According to HSE06 hybrid DFT, a (100) slab of tetragonal Ca1 Fe1 Sn3 (space group I4mm) (film thickness 4.7 Å) has a WF of 4.14 eV.
At the HSE06 hybrid DFT level, the (010) surface of EuI2 (space group P21/c) (8.1 Å film) shows a theoretical band gap of 3.02 eV.
According to DFT (PBEsol), substitutional Al on the B site (AlB) in orthorhombic WB (1 out of 14) has a N(E) within ~0.4 eV of EF of 0.381 states/eV per atom.
At the DFT (PBEsol) level, W substituting for Cd in wurtzite CdS (space group P63mc) (1 in 18) (remark: doubtful: the moment doesn't fit the electron count, so bands are partly filled on this k-mesh) shows a total magnetic moment per cell of 0.505 μ_B and a maximum local spin moment of 0.232 μ_B.